Computed values

Compound	Case	Method	Remark	Result
cyclo[CCCH$_2$CHCCCHCH$_2$](ads) on Ir(211)	-	rev-vdW-DF2	-	net Bader charge on the adsorbate -0.72 e; work function change on adsorption (one adsorbate per 1.09 nm²) -0.70 eV; highest harmonic wavenumber of the adsorbate 2983 cm-1
NCO on Cu(111)	-	rev-vdW-DF2	-	net Bader charge on the adsorbate -0.58 e; work function change on adsorption (one adsorbate per 0.9 nm²) 0.29 eV; highest harmonic wavenumber of the adsorbate 2206 cm-1
SiH2(NHtBu)2 adsorbed on bare α-quartz SiO2(0001), closed by siloxane bridges	0.70 intact molecules per nm²	r²SCAN+rVV10	-	net Bader charge on the adsorbate 0.02 e; vacuum level shift on adsorption -0.02 eV
atomic Cl adsorbed on graphite(0001)	areal density of adsorbates: 0.77 nm⁻²	r²SCAN+rVV10	-	net Bader charge on the adsorbate -0.50 e; work function change on adsorption 1.75 eV; magnitude of the adsorbate's Hirshfeld spin moment 0.42 μB
adsorbed NbCl$_5$ on the clean (001) surface of C54-TiSi$_2$	0.64 intact molecules per nm²	r²SCAN+rVV10	the thin slab distorts; the surface is metastable, as it has a lower form	net Bader charge on the adsorbate -1.57 e; work function change on adsorption 1.34 eV
WF$_6$ adsorbed on Co(0001) precovered with 1 ML H in fcc hollows	1.19 intact molecules per nm²	r²SCAN+rVV10	-	net Bader charge on the adsorbate -0.18 e; work function change on adsorption 0.56 eV; magnitude of the adsorbate's Hirshfeld spin moment 0.06 μB
CH2CH adsorbed on Rh(211)	-	rev-vdW-DF2	-	net Bader charge on the adsorbate -0.19 e; work function change on adsorption (one adsorbate per 1.07 nm²) -0.23 eV; highest harmonic wavenumber of the adsorbate 3061 cm-1
BuPO3H2 adsorbed on bare Ru(0001)	0.63 intact molecules per nm²	r²SCAN+rVV10	-	net Bader charge on the adsorbate -0.03 e; work function change on adsorption -0.87 eV
NiCp adsorbed on Al/Ni-terminated NiAl(110) precovered with 12.8 Al per nm²	surface cell area 0.94 nm²	rev-vdW-DF2	-	net Bader charge on the adsorbate -1.83 e; work function change on adsorption -0.50 eV; highest harmonic wavenumber of the adsorbate 3152 cm-1
HNEtMe adsorbed on bare monoclinic ZrO2(-111)	0.75 intact molecules per nm²	r²SCAN+rVV10	-	net Bader charge on the adsorbate 0.07 e; vacuum level shift on adsorption -0.65 eV
AsH$_3$ adsorbate on OH/NH-terminated β-Si$_3$N$_4$(0001) (6.0 OH nm⁻², 6.0 NH nm⁻²)	0.67 intact molecules per nm²	r²SCAN+rVV10	the surface is metastable, as it has a lower form	net Bader charge on the adsorbate 0.04 e; vacuum level shift on adsorption -0.10 eV
atomic Si adsorbed on Co/Si-terminated CoSi(100)	-	rev-vdW-DF2	-	net Bader charge on the adsorbate 0.14 e; work function change on adsorption (one adsorbate per 1.17 nm²) 0.08 eV; highest harmonic wavenumber of the adsorbate 292 cm-1
SiF$_4$ adsorbed on clean Ge(100)-(2×2), primitive cell, buckled dimers	0.78 intact molecules per nm²	r²SCAN+rVV10	-	net Bader charge on the adsorbate -0.06 e; vacuum level shift on adsorption 0.00 eV
atomic Cl on GaN(0001) with three OH and one H$_2$O per four top Ga atoms	areal density of adsorbates: 0.95 nm⁻²	r²SCAN+rVV10	the slab has an unscreened polarization field; the surface is metastable, as it has a lower form	net Bader charge on the adsorbate -0.30 e; vacuum level shift on adsorption 0.44 eV; magnitude of the adsorbate's Hirshfeld spin moment 0.59 μB
Al(CH$_3$O) adsorbate on Al$_3$Ta(110), Al-terminated	-	rev-vdW-DF2	-	net Bader charge on the adsorbate -0.33 e; work function change on adsorption (one adsorbate per 1.4 nm²) -0.34 eV; highest harmonic wavenumber of the adsorbate 3024 cm-1
H/RuAl(100) (adatom, Al-terminated surface, preadsorbed F at 13.0 nm⁻²)	surface cell area 1.07 nm²	rev-vdW-DF2	the surface itself rearranges	net Bader charge on the adsorbate -0.34 e; work function change on adsorption -0.05 eV; highest harmonic wavenumber of the adsorbate 1905 cm-1
octafluorocyclobutane adsorbed on bare Mo(110)	0.89 intact molecules per nm²	r²SCAN+rVV10	-	net Bader charge on the adsorbate -0.12 e; work function change on adsorption -0.27 eV
RuO$_4$ at the OH-terminated 4H-SiC(0001) surface, one OH per topmost Si	1.02 intact molecules per nm²	r²SCAN+rVV10	the gap nearly closes, so it's sensitive to the cell and method; an idealized termination	net Bader charge on the adsorbate -0.02 e; vacuum level shift on adsorption 0.03 eV
SiCH3 on Si-terminated CoSi2(111) with 16.1 preadsorbed Si atoms per nm²	slab area 1.12 × 10⁻¹⁴ cm² per cell	rev-vdW-DF2	-	net Bader charge on the adsorbate 0.27 e; work function change on adsorption -0.76 eV; highest harmonic wavenumber of the adsorbate 3026 cm-1
SiCl$_2$/fluorinated α-Al$_2$O$_3$(0001) (15.3 bridging F nm⁻²)	0.73 intact molecules per nm²	r²SCAN+rVV10	-	net Bader charge on the adsorbate 0.03 e; vacuum level shift on adsorption 0.04 eV
CH3CH(C)NCHCNC(CH)CH2 adsorbed on Ni(111)	-	rev-vdW-DF2	-	net Bader charge on the adsorbate -1.27 e; work function change on adsorption (one adsorbate per 1.32 nm²) -0.81 eV; highest harmonic wavenumber of the adsorbate 3024 cm-1
atomic O adsorbed on hydroxylated hexagonal La2O3(0001), with 10.0 OH per nm²	areal density of adsorbates: 0.83 nm⁻²	r²SCAN+rVV10	one of several forms of this termination; the surface is metastable, as it has a lower form; a bond of the surface opens	net Bader charge on the adsorbate -1.32 e; vacuum level shift on adsorption 0.40 eV; magnitude of the adsorbate's Hirshfeld spin moment 0.00 μB
TiN(111) with 1 ML NH on the next N sites and adsorbed NH$_2$	1.08 intact molecules per nm²	r²SCAN+rVV10	an idealized termination; at best metastable, as a reacted form is lower in r2SCAN+rVV10; a bond of the surface opens	net Bader charge on the adsorbate -0.57 e; work function change on adsorption -0.15 eV; magnitude of the adsorbate's Hirshfeld spin moment 0.00 μB
TiHF$_3$ adsorbate on Al$_3$Ti(110), Al-terminated	-	rev-vdW-DF2	-	net Bader charge on the adsorbate -1.99 e; work function change on adsorption (one adsorbate per 1.4 nm²) 0.15 eV; highest harmonic wavenumber of the adsorbate 1262 cm-1